First-principles data

Task: estimate the r²SCAN+rVV10 result for YMg3AsP2 in P2_1/m, #11.
Answer: energy of formation -1.07 eV/atom

Q: What does hybrid DFT (HSE06) give for NaSr3RuO6 (sodium strontium ruthenium oxide) in R-3c, #167?
A: The calculated least direct gap is 2.93 eV.

Task: estimate the hybrid DFT (HSE06) result for InAl(OH)2F4 in Imma, #74.
Answer: volume 14.5 Å³/atom

Q: What does DFT (r2SCAN) give for Y8MnFe4Sc2GaO24 in Cc, #9?
A: The density is 5.56 g/cm³, the energy above competing phases is 27 meV/atom and the cohesive energy is 6.46 eV/atom.

Task: estimate the r²SCAN+U result for TiWF6 (titanium tungsten fluoride) in P-1, #2.
Answer: density 5.18 g/cm³ and energy above competing phases -1 meV/atom

Q: What does DFT (r2SCAN) give for Nd2EuVSe6 (neodymium europium vanadium selenide) in Pnn2, #34?
A: The energy of formation is -1.82 eV/atom.

Task: estimate the DFT (r2SCAN) result for LuIrO4 (lutetium iridium oxide) in P2/c, #13.
Answer: volume 12.1 Å³/atom

Task: estimate the r²SCAN+rVV10 result for cubic germanium monotelluride.
Answer: density 6.33 g/cm³, energy above competing phases 49 meV/atom and cohesive energy 3.30 eV/atom
Experiment gives GeTe (Fm-3m) a density of 6.14 g/cm³ (halite). Experiment gives GeTe (R3m) a cohesive energy of 589 kJ/mol, or 3.05 eV per atom (heats of formation).

Q: What does DFT (r2SCAN) give for pentatungsten trisilicide (W5Si3) in I4/mcm, #140?
A: The bulk modulus is 288 GPa.

Q: What does the learned potential PET-MAD, at its own relaxed structure and not DFT's give for GaO in Pnnm?
A: The volume in a learned potential, at its own relaxed structure is 15.02 Å³ per atom, the formation energy in a learned potential, at its own relaxed structures is -1.710 eV per atom and the energy above rivals in a learned potential, at its own relaxed structures is 35 meV per atom.

Task: estimate the DFT (r2SCAN) result for Zr8NbPb3C6 (zirconium niobium lead carbide) in P6_3/mcm, #193.
Answer: volume 16.5 Å³/atom

Q: What does r²SCAN+rVV10 give for CuMoTe2S6 in P1, #1?
A: The density is 4.13 g/cm³, the energy above competing phases is 49 meV/atom, the cohesive energy is 3.67 eV/atom and the states at Fermi level is 0.15 per eV per atom.